First-principles data

| Formula | Space group | Functional | Remark | Formation energy from the elements [eV per atom] |
|---|---|---|---|---|
| HfZrZnAg | P4mm | hybrid DFT (HSE06) | doubtful: it includes the strain energy of another functional's geometry | -0.13 |
| AgAuN4Te2 | P-1, no. 2 | BEEF-vdW | - | -0.02 |
| InNbO4 | Pnc2, no. 30 | DFT (PBEsol) | - | -2.28 |
| TaRh | Cmcm, no. 63 | RPA@r²SCAN | doubtful: it includes the strain energy of another functional's geometry | -0.45 |